Computed values

Q: What does vdW-DF give for orthorhombic Nb₃W₄Mo [Cmm2] (-2% biaxial strain in the (001) plane)?
A: The DOS near EF (about ±0.2 eV) is 0.651 states/eV per atom, the total energy per atom referenced to zero strain is 17.27 meV atom⁻¹ and the average in-plane normal stress (+ tensile, − compressive) is -8.133 GPa.

Task: estimate the PBEsol result for tetragonal HoIr₂Sn₂ [I4/mmm].
Answer: theoretical density 12.50 g/cm3, mean nearest-neighbour (NN) spacing 2.738 Å, lattice parameter a 4.308 Å, c 11.26 Å and average of the 4 shortest interatomic distances from the Ir site 2.587 Å

Task: estimate the r²SCAN result for CrBC [P-6m2].
Answer: DOS near EF (about ±0.2 eV) 0.639 states/eV per atom and mean Fermi speed 3.579 10⁵ m/s

Task: estimate the PBE result for WMoGe2Si2 [Cm] (-3% biaxial strain in the (010) plane).
Answer: lattice parameter a 8.454 Å, cell length b 3.340 Å, c 12.36 Å, theoretical density 9.585 g/cm3, mean nearest-neighbour (NN) spacing 2.583 Å and smallest first-neighbour distance of molybdenum 2.577 Å